Relaxed structures from a DFT study of these cases, among others:
- the reaction 1/2 I2(g) → I(surface) on initially bare RuAl(110), after adsorbing 1.0 I per nm²
- the reaction I(g) → I(surface) on initially bare RuAl(110), after adsorbing 1.0 I per nm²
- the reaction HI(g) → I(surface) + 1/2 H2(g) on initially bare RuAl(110), after adsorbing 1.0 I per nm²
- the removal of one surface atom as Ru(g) on initially bare RuAl(110), after adsorbing 1.0 I per nm²
- the removal of one surface atom as Ru(g) on bare RuAl(110)
- the reaction 1/2 I2(g) → I(surface) on initially bare RuAl(110), after adsorbing 4.0 I per nm²
- the reaction I(g) → I(surface) on initially bare RuAl(110), after adsorbing 4.0 I per nm²
- the reaction HI(g) → I(surface) + 1/2 H2(g) on initially bare RuAl(110), after adsorbing 4.0 I per nm²

They can include metastable forms and reference structures, such as a clean host or a free molecule. Learned potentials proposed many of the starting structures, and made any amorphous part.

The surface at one coverage (Al32IRu32, net moment 0.2 μB), relaxed in r2SCAN+rVV10 with the first 32 atoms held:
65
Lattice="11.9071 0 0 -5.9535 8.4196 0 0 0 26" pbc="T T F"
Al 1.488 0 2
Al 4.465 0 2
Al 7.442 0 2
Al 10.419 0 2
Ru 0 2.105 2
Ru 2.977 2.105 2
Ru 5.954 2.105 2
Ru 8.93 2.105 2
Al -1.488 4.21 2
Al 1.488 4.21 2
Al 4.465 4.21 2
Al 7.442 4.21 2
Ru -2.977 6.315 2
Ru 0 6.315 2
Ru 2.977 6.315 2
Ru 5.954 6.315 2
Ru 0 0 4.105
Ru 2.977 0 4.105
Ru 5.954 0 4.105
Ru 8.93 0 4.105
Al -1.488 2.105 4.105
Al 1.488 2.105 4.105
Al 4.465 2.105 4.105
Al 7.442 2.105 4.105
Ru -2.977 4.21 4.105
Ru 0 4.21 4.105
Ru 2.977 4.21 4.105
Ru 5.954 4.21 4.105
Al -4.465 6.315 4.105
Al -1.488 6.315 4.105
Al 1.488 6.315 4.105
Al 4.465 6.315 4.105
Al 4.465 0.001 6.183
Ru -0.003 2.107 6.194
Ru 2.971 2.111 6.192
Ru 5.959 2.111 6.192
Ru 8.933 2.107 6.194
Al -1.488 4.209 6.185
Al 1.493 4.209 6.187
Al 7.437 4.209 6.186
Ru -2.975 6.311 6.195
Ru -0.002 6.311 6.195
Ru 2.972 6.307 6.193
Ru 5.958 6.307 6.193
Al -4.465 8.419 6.185
Al 1.488 8.419 6.185
Al 4.465 8.417 6.182
Al 4.465 4.208 6.253
Al 4.465 2.085 8.243
Al 4.465 6.336 8.245
Ru -0.003 0.007 8.28
Ru 8.933 0.006 8.28
Al -1.488 2.124 8.288
Al 1.495 2.099 8.286
Al 7.435 2.099 8.286
Ru 0.019 4.209 8.283
Ru 8.912 4.21 8.283
Al -4.471 6.322 8.286
Al -1.488 6.298 8.29
Al 1.494 6.322 8.286
Ru -2.975 8.415 8.28
Ru -0.001 8.415 8.28
Ru 2.958 4.208 8.396
Ru 5.972 4.208 8.397
I 4.465 4.264 10.637

The surface at one coverage (Al32I4Ru32, net moment 0.8 μB), relaxed in r2SCAN+rVV10 with the first 32 atoms held:
68
Lattice="11.9071 0 0 -5.9535 8.4196 0 0 0 26" pbc="T T F"
Al 1.488 0 2
Al 4.465 0 2
Al 7.442 0 2
Al 10.419 0 2
Ru 0 2.105 2
Ru 2.977 2.105 2
Ru 5.954 2.105 2
Ru 8.93 2.105 2
Al -1.488 4.21 2
Al 1.488 4.21 2
Al 4.465 4.21 2
Al 7.442 4.21 2
Ru -2.977 6.315 2
Ru 0 6.315 2
Ru 2.977 6.315 2
Ru 5.954 6.315 2
Ru 0 0 4.105
Ru 2.977 0 4.105
Ru 5.954 0 4.105
Ru 8.93 0 4.105
Al -1.488 2.105 4.105
Al 1.488 2.105 4.105
Al 4.465 2.105 4.105
Al 7.442 2.105 4.105
Ru -2.977 4.21 4.105
Ru 0 4.21 4.105
Ru 2.977 4.21 4.105
Ru 5.954 4.21 4.105
Al -4.465 6.315 4.105
Al -1.488 6.315 4.105
Al 1.488 6.315 4.105
Al 4.465 6.315 4.105
Al 1.488 0.002 6.22
Al 4.465 0 6.169
Al 7.442 0.002 6.22
Al 10.419 0 6.169
Ru 0 2.105 6.196
Ru 2.977 2.105 6.196
Ru 5.954 2.105 6.196
Ru 8.931 2.105 6.196
Al -1.488 4.208 6.219
Al 1.489 4.209 6.168
Al 4.465 4.208 6.219
Al 7.442 4.209 6.168
Ru -2.977 6.314 6.204
Ru 0 6.314 6.204
Ru 2.977 6.314 6.204
Ru 5.954 6.314 6.204
Al 1.488 2.128 8.256
Al 4.465 2.081 8.256
Al 7.442 2.128 8.256
Al 10.419 2.081 8.256
Ru 0.009 4.194 8.35
Ru 5.963 4.194 8.35
Al 1.488 6.278 8.273
Al 7.442 6.278 8.273
Al -1.488 6.351 8.272
Al 4.465 6.351 8.272
Ru -0.009 0.016 8.351
Ru 2.986 0.016 8.351
Ru 5.945 0.016 8.351
Ru 8.939 0.015 8.351
Ru 2.968 4.194 8.35
Ru 8.921 4.194 8.35
I -1.488 4.466 10.603
I 4.465 4.468 10.604
I -4.465 8.144 10.604
I 1.488 8.144 10.604

The surface at one coverage (Al32I8Ru32, net moment 3.9 μB), relaxed in r2SCAN+rVV10 with the first 32 atoms held:
72
Lattice="11.9071 0 0 -5.9535 8.4196 0 0 0 26" pbc="T T F"
Al 1.488 0 2
Al 4.465 0 2
Al 7.442 0 2
Al 10.419 0 2
Ru 0 2.105 2
Ru 2.977 2.105 2
Ru 5.954 2.105 2
Ru 8.93 2.105 2
Al -1.488 4.21 2
Al 1.488 4.21 2
Al 4.465 4.21 2
Al 7.442 4.21 2
Ru -2.977 6.315 2
Ru 0 6.315 2
Ru 2.977 6.315 2
Ru 5.954 6.315 2
Ru 0 0 4.105
Ru 2.977 0 4.105
Ru 5.954 0 4.105
Ru 8.93 0 4.105
Al -1.488 2.105 4.105
Al 1.488 2.105 4.105
Al 4.465 2.105 4.105
Al 7.442 2.105 4.105
Ru -2.977 4.21 4.105
Ru 0 4.21 4.105
Ru 2.977 4.21 4.105
Ru 5.954 4.21 4.105
Al -4.465 6.315 4.105
Al -1.488 6.315 4.105
Al 1.488 6.315 4.105
Al 4.465 6.315 4.105
Al 4.465 0.004 6.22
Al 10.419 0.004 6.22
Ru 0 2.105 6.189
Ru 2.977 2.105 6.189
Ru 5.954 2.105 6.189
Ru 8.93 2.105 6.189
Al -1.488 4.214 6.22
Al 1.488 4.206 6.22
Al 4.465 4.214 6.22
Al 7.442 4.206 6.22
Ru -2.977 6.315 6.189
Ru 0 6.315 6.189
Ru 2.977 6.315 6.189
Ru 5.954 6.315 6.189
Al -4.465 8.416 6.22
Al 1.488 8.416 6.22
Al 1.488 2.042 8.157
Al 7.442 2.042 8.157
Al -1.488 2.168 8.157
Al 4.465 2.168 8.157
Al 1.488 6.252 8.157
Al 7.442 6.252 8.157
Al -1.488 6.378 8.157
Al 4.465 6.378 8.157
Ru 0 0 8.452
Ru 2.977 0 8.453
Ru 5.954 0 8.452
Ru 8.93 0 8.452
Ru -2.977 4.21 8.453
Ru 0 4.21 8.452
Ru 2.977 4.21 8.453
Ru 5.954 4.21 8.452
I 4.466 0.929 10.552
I 10.418 0.929 10.552
I 1.488 3.282 10.552
I 7.441 3.281 10.552
I -1.488 5.139 10.552
I 4.465 5.138 10.552
I -4.466 7.491 10.552
I 1.488 7.491 10.552

The surface at one coverage (Al32I12Ru32, net moment 3.2 μB), relaxed in r2SCAN+rVV10 with the first 32 atoms held:
76
Lattice="11.9071 0 0 -5.9535 8.4196 0 0 0 26" pbc="T T F"
Al 1.488 0 2
Al 4.465 0 2
Al 7.442 0 2
Al 10.419 0 2
Ru 0 2.105 2
Ru 2.977 2.105 2
Ru 5.954 2.105 2
Ru 8.93 2.105 2
Al -1.488 4.21 2
Al 1.488 4.21 2
Al 4.465 4.21 2
Al 7.442 4.21 2
Ru -2.977 6.315 2
Ru 0 6.315 2
Ru 2.977 6.315 2
Ru 5.954 6.315 2
Ru 0 0 4.105
Ru 2.977 0 4.105
Ru 5.954 0 4.105
Ru 8.93 0 4.105
Al -1.488 2.105 4.105
Al 1.488 2.105 4.105
Al 4.465 2.105 4.105
Al 7.442 2.105 4.105
Ru -2.977 4.21 4.105
Ru 0 4.21 4.105
Ru 2.977 4.21 4.105
Ru 5.954 4.21 4.105
Al -4.465 6.315 4.105
Al -1.488 6.315 4.105
Al 1.488 6.315 4.105
Al 4.465 6.315 4.105
Ru 0.021 2.107 6.133
Al 4.448 0.042 6.157
Al 10.403 0.008 6.221
Ru 2.971 2.101 6.19
Ru 5.934 2.092 6.182
Ru 8.923 2.103 6.217
Al -1.512 4.162 6.179
Al 1.51 4.206 6.194
Al 4.452 4.204 6.217
Al 7.456 4.221 6.238
Ru 2.988 6.305 6.199
Ru 5.955 6.305 6.16
Al -4.477 8.413 6.225
Al 1.504 8.414 6.215
Ru -0.018 6.316 6.266
Ru -2.952 6.348 6.352
Al -1.372 2.123 8.125
Al 7.357 2.181 8.118
Al 1.458 2.106 8.17
Al 4.421 2.067 8.156
Al 1.664 6.277 8.204
Al 4.476 6.351 8.195
Ru 0.101 4.233 8.276
Ru 5.829 4.186 8.333
Al 7.279 6.249 8.256
Ru -5.928 8.407 8.309
Ru 8.892 0.051 8.422
I -1.432 6.303 8.437
Ru 8.885 4.175 8.514
Ru 2.87 0.123 8.628
Ru 2.942 4.106 8.693
I 8.941 2.079 10.348
Ru 5.778 6.342 10.489
I 4.989 0.428 10.578
I 0.965 0.338 10.706
I 4.808 3.921 10.697
I 1.076 3.959 10.723
I 3.187 7.173 10.809
I -3.671 5.384 10.923
I 5.706 6.41 13.257
Al 4.818 0.577 13.379
I 6.931 1.861 13.772
I 2.742 1.84 13.924
I -1.035 6.557 13.901
